DFT results

PBEsol gives tetragonal AlRu3W2 (P4/mmm, No. 123) an electronic DOS in a window of about ±0.2 eV centered on the Fermi energy of 0.813 states/eV per atom, a directionally averaged bare plasma frequency of 6.434 eV, an intraband plasma energy for polarisation parallel to the basal plane of 7.166 eV, a ħω_p,c of 4.635 eV, a direction-averaged ρλ of 6.797 10⁻¹⁶ Ω m² and a basal-plane ρλ of 5.517 10⁻¹⁶ Ω m². r²SCAN gives tetragonal Ti3C2N (I4/mmm, No. 139) an electronic DOS in a window of about ±0.2 eV centered on the Fermi energy of 0.249 states/eV per atom, a shear modulus (VRH average) of 210.8 GPa, an aggregate Young's modulus Y (VRH) of 503.7 GPa, a second-order elastic constant C11 of 547.7 GPa, a second-order elastic constant C12 of 141.6 GPa and a second-order elastic constant C13 of 132.7 GPa. r²SCAN predicts that Pd6GeSi2 (P-6) has an electronic DOS in a window of about ±0.2 eV centered on the Fermi energy of 0.204 states/eV per atom. PBEsol gives rhombohedral Cd5SSe4 (R3m, No. 160) a calculated bandgap of 0.50 eV. In the lab, unstrained SnZnSb2 (chalcopyrite, I-42d) shows a band gap of 0.4 eV. HSE06 gives chalcopyrite-type SnZnSb2 ((110) in-plane biaxial strain of -0.75%) a calculated bandgap of 0.52 eV. r²SCAN+rVV10 predicts that hexagonal Cu6ZnSi (P-6m2, No. 187) has an electronic DOS in a window of about ±0.2 eV centered on the Fermi energy of 0.280 states/eV per atom. PET-MAD-S 1.6 (machine-learned potential) predicts that tetragonal PoAlGaTe4 (I-4, No. 82) has a second-order elastic constant C44 of 15.33 GPa, a νH of 0.152, a speed of sound (longitudinal, polycrystalline) of 2.650 km/s, an aggregate shear-wave velocity VS of 1.698 km/s and an elastic-constant Debye temperature TD of 172.4 K. HLE16 predicts that SrHe2TiF6 (Fm-3m) (on the lattice of CaHe2TiF6) has a mean high-frequency relative permittivity of 1.998, a long-wavelength index of refraction (isotropic average) of 1.413 and a birefringence (ne − no) of 0.000. mBJ gives monoclinic Al2InScN4 (Cm, No. 8) a calculated bandgap of 3.01 eV. HSE06 predicts that Nb2Ru6B (Fm-3m) (remark: without LO-TO splitting) has a highest optical phonon frequency at Γ of 671 1/cm. PBEsol gives KZn2BO3Cl2 (R32) (+0.75% biaxial strain in the (0001) plane) a lowest zone-center optical phonon frequency (negative if imaginary) of 45.28 1/cm. rev-vdW-DF2 gives cubic In4Pt (Pm-3m, No. 221) (at the lattice parameters of CoIn4) an electronic DOS in a window of about ±0.2 eV centered on the Fermi energy of 0.455 states/eV per atom. PET-MAD-S 1.6+D3(BJ) (machine-learned potential) gives monoclinic Cs3At2IBr3Cl3 (Cm, No. 8) a bulk modulus B of 11 GPa. N12 gives monoclinic PtPdK4S4 (Cm, No. 8) a volume per atom of 24.5 Å3/atom. HSE06 predicts that tetragonal MgKCsSe2 (I-4m2, No. 119) has a calculated smallest valence-to-conduction band gap at the same k-point of 2.559 eV and a median energy of optical transitions of 6.123 eV. r²SCAN gives tetragonal ZnNi2Sc3 (P4/mmm, No. 123) a bulk modulus B of 103 GPa. PBEsol predicts that rhombohedral AlRhIrTa (R3m, No. 160) has a theoretical density of 14.05 g/cm^3, a mean nearest-neighbour (NN) spacing of 2.681 Å, a cell parameter a of 4.380 Å, a c-axis length of 10.74 Å and an average Rh-site bond length (8 nearest neighbors) of 2.683 Å. PET-OMAD-S+D3(BJ) (machine-learned potential) predicts that β-Al2TiO5 (Cmcm) (-1% uniaxial strain along [001]) has an energy relative to the unstrained structure of 0.806 meV atom⁻¹ and a σ_uniaxial (tensile > 0) of -2.638 GPa. PBEsol gives monoclinic AlZnCuSe3 (Cm, No. 8) a shear modulus (VRH average) of 28.80 GPa, an aggregate Young's modulus Y (VRH) of 75.95 GPa, a νH of 0.318, a speed of sound (longitudinal, polycrystalline) of 4.643 km/s and an aggregate shear-wave velocity VS of 2.396 km/s. LAK predicts that tetragonal AlLa2CaO (P4/mmm, No. 123) has a volume per atom of 25.5 Å3/atom. HSE06 predicts that tetragonal NiRhAl4 (I422, No. 97) has a bulk modulus B of 96 GPa. HSE12s predicts that rhombohedral ZnCd5SSe5 (R3, No. 146) ((0001) in-plane biaxial strain of -0.5%) has a lowest zone-center optical phonon frequency (negative if imaginary) of 40.24 1/cm. EAM (force field) predicts that trigonal Mo6Ta2Ti (P-31m, No. 162) has a bulk modulus B of 223 GPa. PBEsol gives trigonal Zn5CaO6 (P31m, No. 157) an electron band mass of 0.21 mₑ.